crystal, symmetry, system, method, remark, result
elementary step SiH₄* → SiH₃* + H* on the Si termination of TaSi₂(101̄2) at 7.9 nm⁻² Br precoverage, -, 1.53 nm² of surface per periodic cell, optB88-vdW//rev-vdW-DF2, "the same calculation in rev-vdW-DF2 missed its lab check on clean surfaces' barriers; the surface itself rearranges; an adsorbed state may be short-lived; the layer has a lower arrangement that the search missed; the layer rearranges into a higher form than its reference, and a lower one may exist; may include a further rebuilding of the surface; getting through the layer probably has a higher barrier", reverse barrier referenced to the products adsorbed separately 0.88 eV
the gas-phase abstraction Rh(Me-amd)(CO)2 + O → Rh(CH3NC(CH2)NCH3)(CO)2 + OH, -, "Me-amd: N,N'-dimethylacetamidinate", ωB97X-D3(BJ), -, S(TS) − S(separated reactants) at 298 K and 1 bar on the triplet path -162.4 J/(mol K); vibrational zero-point energy of the triplet transition state relative to that of the isolated reactants -9.1 kJ mol⁻¹
gaseous La(OAc)3⁺, -, "doublet, rearranged, cation of: tris(acetato)lanthanum", ωB97X-D3(BJ), -, zero-point vibrational energy (ZPVE) 4.123 eV
the reaction Ti(C6H6)2(g) + 2 SiH4(g) → TiSi2(s) + C6H6(g) + 3 C2H4(g) + H2(g), -, -, ωB97M-V with measured sublimation enthalpies and rev-vdW-DF2's formation energy of the solid, this method missed its lab check, Δ_rH(298 K) -2.09 eV
corundum (alumina), -, "C–F complex (C_O–F_O), charge 0, spin 1/2, about C1 symmetry, nucleus: O with 4 Al at 1.82 to 1.98 Å, 2.78 Å from the atom with the most spin", r2SCAN on HSE06 geometries, in a test radical the isotropic part was over 25% off the all-electron value, ¹⁷O isotropic hyperfine coupling constant -26.4 MHz; anisotropic ¹⁷O hyperfine coupling constant b (A∥ = a + 2b) -5.58 MHz
non-crystalline In–Ga–Zn oxide with [In]:[Ga]:[Zn] = 10:1:1, -, "O atom (bonded to 4 In at 2.10 to 2.27 Å), quenched structure 6, no defects", LAK on r2SCAN geometries, such values missed their lab check; a learned potential made the glass, ¹⁷O quadrupole coupling C_Q (eQV_zz/h) 2.12 MHz
silver, Fm3̄m, "free-standing [110] nanowire (d = 2.29 nm), 69 atoms/cell", r2SCAN, -, N(E_F) 0.300 states/(eV atom)
a-InGaO (In:Ga = 2:1), -, "O atom (neighbours Ga at 1.87 Å (which has 4 O), Ga at 1.88 Å (4 O), In at 2.15 Å (5 O); 1.97 Å from the defect) at an O vacancy (charge 0; the missing O was bonded to 3 In and 1 Ga; nearest metals In at 1.7 Å, In at 2.0 Å, Ga at 2.2 Å, In at 2.7 Å and Ga at 3.3 Å)", r2SCAN with half a core hole, such values missed their lab check; a learned potential made the glass; includes a lasting rearrangement of the glass, "O K-edge XAS onset shift vs. the same atom in the defect-free structure 0.36 eV; O K-edge XANES centroid shift (same atom, with defect minus without) -0.05 eV"